Compound & Space group & System & Theory & Computed VBM–CBM gap [eV] \\
\hline
(100)-oriented Mo$_{2}$RhNi surface & I4/mmm & slab thickness = 7.5 Å & LDA & 0.00 \\